Computed values

SrIBr$_2$ [C2/m, no. 12] / r2SCAN+rVV10 shifted to the HSE06 gap / refractive index at 589 nm (along b): 1.72 / refractive index at 589 nm (at 20° from a): 1.73 / refractive index at 589 nm (at 41° from c): 2.32
CaY2S4 [Pnma] / r2SCAN shifted to the HSE06 gap / refractive index at 589 nm (along a): 2.48 / refractive index at 589 nm (along b): 2.51 / refractive index at 589 nm (along c): 2.42
K$_2$SCl$_4$ [I4/mmm, no. 139] / r2SCAN+rVV10 shifted to the HSE06 gap / refractive index at 589 nm (across c): 2.12 / refractive index at 589 nm (along c): 1.58
KMo2O2(PO4)(P2O7) [C2/c] / r2SCAN+U shifted to the HSE06 gap / refractive index at 589 nm (at 6° from c): 1.74 / refractive index at 589 nm (nearly perpendicular to the bc plane): 1.77 / refractive index at 589 nm (along b): 1.85
MnCuF$_6$ [R$\bar{3}$, no. 148] / r2SCAN+U shifted to the HSE06 gap / refractive index at 589 nm (across c): 1.87 / refractive index at 589 nm (along c): 1.92
MgBi$_2$S$_4$ [C2/m, no. 12] / r2SCAN shifted to the HSE06 gap + SOC / refractive index at 589 nm (perpendicular to the ab plane): 3.52 / refractive index at 589 nm (along a): 3.55 / refractive index at 589 nm (along b): 3.94
aluminum monoselenide [C2/m, no. 12] / r2SCAN+rVV10 shifted to the HSE06 gap / refractive index at 589 nm (at 30° from a): 2.61 / refractive index at 589 nm (along b): 2.71 / refractive index at 589 nm (at 46° from c): 2.81
titanium disulfide [R$\bar{3}$m, no. 166] / r2SCAN+rVV10 shifted to the HSE06 gap / refractive index at 589 nm (across c): 4.45 / refractive index at 589 nm (along c): 3.77 [expt.: TiS2 (P-3m1): refractive index 3.7]